Formula, Symmetry, System, Theory, Binding energy of one added F atom [eV], Volume that one added F atom takes up [Å³], Change of the cell's net moment with one F atom added [μB]
AcOF, R-3m, interstitial F, r2SCAN+rVV10, 2.04, 3.0, 1